{"formula": "the reaction CHCC* → CH* + C2* on Al-terminated D023-ZrAl3(110)", "xc": "RPBE//rev-vdW-DF2", "remark": "not checked against measurements", "reaction energy with each species adsorbed separately [eV]": 0.62}
{"formula": "dissociation of adsorbed CH3CH(CH3)O into adsorbed CH3CH(CH2)O and H on the Si/Ti-terminated Ti5Si3(0001) surface", "xc": "RPBE//rev-vdW-DF2", "remark": "not checked against measurements; the program warned about an electronic state", "reaction energy with each species adsorbed separately [eV]": -0.36}